{"formula": "ScZr4Se8", "sg": "R-3m", "case": "neutral vacancy on the zirconium sublattice (site 2 of 2), vs. pure elements, 26 atoms/cell", "xc": "r²SCAN+SOC", "remark": "doubtful: it includes the strain energy of another functional's geometry", "formation enthalpy [eV]": 4.55}
{"formula": "CaMgSc4O8", "sg": "R3m", "case": "neutral Sc vacancy (6-fold site), 28-atom cell, from the pure elements", "xc": "MACE-MPA-0 (machine-learned potential)", "formation enthalpy [eV]": 11.70}
{"formula": "Sr6Sn2O", "sg": "P21/c", "case": "neutral vacancy on the tin sublattice, vs. pure elements, 36 atoms/cell", "xc": "TM", "remark": "doubtful: it includes the strain energy of another functional's geometry", "formation enthalpy [eV]": 3.39}
{"formula": "Hf3NbAl8", "sg": "R3m", "case": "neutral vacancy on the aluminum sublattice (site 2 of 4), vs. pure elements, 48 atoms/cell", "xc": "SG4", "remark": "doubtful: it includes the strain energy of another functional's geometry", "formation enthalpy [eV]": 1.16}
{"formula": "La8AsTe4S3", "sg": "R-3m", "case": "neutral La vacancy (next to 3 S and 3 Te), 32-atom cell, from the pure elements", "xc": "PBEsol", "formation enthalpy [eV]": 2.67}
{"formula": "Zr2Ti2CrN5", "sg": "R3m", "case": "neutral vacancy on the titanium sublattice (site 1 of 2), vs. pure elements, 40 atoms/cell", "xc": "r²SCAN+rVV10", "formation enthalpy [eV]": 3.73}
{"formula": "CuHg2GaSe4", "sg": "I-42m", "case": "neutral vacancy on the selenium sublattice, vs. pure elements, 32 atoms/cell", "xc": "LDA", "remark": "doubtful: it includes the strain energy of another functional's geometry", "formation enthalpy [eV]": 2.78}
{"formula": "ordered In0.875Al0.125As", "sg": "R3m", "case": "neutral native indium interstitial, vs. pure elements, 48 atoms/cell", "xc": "HSE06", "remark": "doubtful: it includes the strain energy of another functional's geometry", "formation enthalpy [eV]": 2.85}
{"formula": "ZrMnZn4", "sg": "F-43m", "case": "neutral vacancy on the manganese sublattice, vs. pure elements, 24 atoms/cell", "xc": "r²SCAN", "formation enthalpy [eV]": 1.51}
{"formula": "Sc3Ni8In", "sg": "P3m1", "case": "neutral vacancy on the nickel sublattice (site 1 of 4), vs. pure elements, 36 atoms/cell", "xc": "PBEsol", "formation enthalpy [eV]": 1.99}
{"formula": "Sc2ZrGaN", "sg": "P4/mmm", "case": "neutral vacancy on the gallium sublattice, vs. pure elements, 40 atoms/cell", "xc": "r²SCAN", "formation enthalpy [eV]": 3.95}
{"formula": "Ru3Rh2CoAl6", "sg": "Immm", "case": "neutral vacancy on the rhodium sublattice, vs. pure elements, 24 atoms/cell", "xc": "SevenNet-l3i5 (machine-learned potential)", "formation enthalpy [eV]": 2.32}
{"formula": "Hf3Si3N8", "sg": "C2", "case": "neutral vacancy on the nitrogen sublattice (site 3 of 4), vs. pure elements, 28 atoms/cell", "xc": "r²SCAN", "remark": "doubtful", "formation enthalpy [eV]": 3.69}
{"formula": "MgZnSnO4", "sg": "Imma", "case": "neutral vacancy on the oxygen sublattice (next to 1 Mg, 2 Sn and 1 Zn), vs. pure elements, 28 atoms/cell", "xc": "LDA", "remark": "doubtful: it includes the strain energy of another functional's geometry", "formation enthalpy [eV]": 4.89}
{"formula": "Pd7Cu", "sg": "Fm-3m", "case": "neutral vacancy on the palladium sublattice (next to 12 Pd), palladium-rich, 32 atoms/cell", "xc": "PBEsol", "formation enthalpy [eV]": 1.41}
{"formula": "CsCuSe4", "sg": "P212121", "case": "neutral Se vacancy (next to 2 Cu and 1 Se), 48-atom cell, from the pure elements", "xc": "PBEsol", "formation enthalpy [eV]": 0.91}
{"formula": "Y6ZnSe5", "sg": "C2/m", "case": "neutral vacancy on the selenium sublattice (site 2 of 3), vs. pure elements, 36 atoms/cell", "xc": "MACE-MPA-0 (machine-learned potential)", "formation enthalpy [eV]": 4.09}
{"formula": "ordered HfS0.5Se1.5", "sg": "P3m1", "case": "neutral selenium on the sulfur site, vs. pure elements, 24 atoms/cell", "xc": "r²SCAN+D3(BJ)", "formation enthalpy [eV]": 0.49}
{"formula": "La6PtSe3S2", "sg": "P-1", "case": "neutral vacancy on the selenium sublattice (site 2 of 2), vs. pure elements, 36 atoms/cell", "xc": "SevenNet-0 (machine-learned potential)", "formation enthalpy [eV]": 4.58}
{"formula": "Pb6SSe3Te2", "sg": "P4mm", "case": "neutral Te-on-Se antisite (site 1 of 3), 24-atom cell, from the pure elements", "xc": "PBEsol", "formation enthalpy [eV]": 0.39}
{"formula": "ScZrCu4Ga2", "sg": "P-6m2", "case": "neutral Sc-on-Ga antisite, 32-atom cell, from the pure elements", "xc": "PBEsol", "formation enthalpy [eV]": 1.29}
{"formula": "Sn2GeSi9", "sg": "P1", "case": "neutral native tin interstitial, vs. pure elements, 24 atoms/cell", "xc": "SevenNet-0 (machine-learned potential)", "formation enthalpy [eV]": 2.73}
{"formula": "platinum disulfide", "case": "neutral platinum on the sulfur site in a sheet, sulfur-rich, 36 atoms/cell", "xc": "vdW-DF-C09", "remark": "doubtful: it includes the strain energy of another functional's geometry", "formation enthalpy [eV]": 3.96}
{"formula": "Mg3Ir2RhSn3", "sg": "P-62m", "case": "neutral native rhodium interstitial, vs. pure elements, 27 atoms/cell", "xc": "r²SCAN", "formation enthalpy [eV]": 1.76}